{"compound": "MgCd2Sc6In3", "space_group": "C2/m", "method": "r²SCAN", "remark": "doubtful: the cell and its end members may not have kept one structure", "energy of mixing ΔE_mix (reference states: MgSc2In and CdSc2In, both in space group P4/mmm) [meV/atom]": 0.509}
{"compound": "Mg2CdSc6In3", "space_group": "C2/m", "method": "PET-OMat-S (machine-learned potential)", "remark": "doubtful: the cell and its end members may not have kept one structure", "energy of mixing ΔE_mix (reference states: MgSc2In and CdSc2In, both in space group P4/mmm) [meV/atom]": 5.221}